Computed values

Q: What does MACE-MPA-0 (machine-learned potential) give for orthorhombic Ru2GeSi (space group Pmn2_1)?
A: The atomic volume is 14.4 A^3/atom.